Calculated properties

interface of β-AlGaO₃ with β-Ga₂O₃ (substrate: β-AlGaO₃(−201)); a dielectric-dependent hybrid+SOC; conduction band offset (second layer relative to the first layer) -0.870 eV; theoretical band gap Eg of the first layer 6.33 eV; theoretical band gap Eg of the second layer 5.24 eV
Bi(0001) [R-3m]/Sc₂Se₃(001) [Fddd]; r2SCAN+rVV10; minimum atom–atom distance between film and substrate 3.25 angstrom; interfacial dipole energy -0.350 eV
a-Sr₀.₈Hf₀.₂O₁.₂ gate dielectric on 4H-SiC; r2SCAN with hybrid band edges (remark: a learned potential made the glass); valence-edge offset (hole barrier) 1.96 eV
Co₂Si(001) [Pnma]/Ba₃GeO(010) [Pnma]; r2SCAN+rVV10 (remark: this method failed a lab check: work of separation); ideal work of separation 1.56 J/m²
P-3m1 Ag2F(10-10) on P63/mmc MgMoN2(10-12); r2SCAN+rVV10; minimum atom–atom distance between film and substrate 2.09 angstrom; interfacial dipole energy 0.427 eV
P63/mmc Ti3Al(0001) on P-3m1 HfS2(0001); r2SCAN+rVV10 (remark: this method failed a lab check: work of separation); ideal work of separation 1.88 J/m²
WSeTe on PdSe2; HSE06 with r2SCAN's spin-orbit shift; theoretical band gap Eg of the bottom layer 2.25 eV; theoretical band gap Eg of the top layer 1.49 eV
rhombohedral Ba₃(AsO₄)₂ [R-3m]; r2SCAN; rigidity modulus 36 GPa; tensile modulus 94 GPa
WSi2N4 on HfSe3; r2SCAN+rVV10 with HSE06 band edges; conduction band offset (top layer relative to the bottom layer) 1.66 eV
MgF₂(100) [P4₂/mnm]/TlBr(110) [Pm-3m] junction; r2SCAN+rVV10 with HSE06 band edges; valence band offset (film relative to the substrate) -5.48 eV; conduction band offset (film relative to the substrate) 2.30 eV
Pmc21 ScAlN2(100) [wurtzite (11-20)] on Immm RbO(011); r2SCAN+rVV10 with HSE06 band edges; valence band offset (film relative to the substrate) 1.18 eV; conduction band offset (film relative to the substrate) 1.89 eV
trigonal Hf₃Rh₂C₂(01-12) slab [P-3m1]; r2SCAN; γ_surf 1.58 J/m²